At the PBE0-D3(BJ) level, the gas-phase reaction Cu(nacnac)(CNMe) → Cu(nacnac) + CNMe (CNMe: methyl isocyanide, nacnac: N,N'-dimethyl-2,4-pentanediiminato) shows a length of the Cu-C bond to the dissociating ligand before dissociation of 1.796 Å, a Σ(Wiberg-Mayer bond orders) to the leaving ligand of 0.65, an inverse compliance constant of the breaking bond of 243 N/m, a Bader charge of the leaving ligand in the reactant of -0.05 e and a ΔE_elec for dissociation into unrelaxed fragments of 189 kJ mol⁻¹.
According to PBE0-D3(BJ), the gas-phase reaction Cu(acac)(C2H4) → Cu(acac) + C2H4 (acac: acetylacetonato) has a length of the Cu-C bond to the dissociating ligand before dissociation of 1.963 Å, a Σ(Wiberg-Mayer bond orders) to the leaving ligand of 0.84, a Bader charge of the leaving ligand in the reactant of -0.08 e and a ΔE_elec for dissociation into unrelaxed fragments of 207 kJ mol⁻¹.